{"formula": "β-Si3N4(10-10) (clean starting surface, Cl(ads) surface density 4.5 nm⁻²)", "case": "surface unit cell of 1.32 nm²", "xc": "HSE06//r2SCAN+rVV10", "remark": "a rebuilt layer, which a real surface needn't reach", "VBM of the upper half of the slab vs. vacuum [eV]": -7.28, "LUMO level of the upper half of the slab relative to vacuum [eV]": -3.18}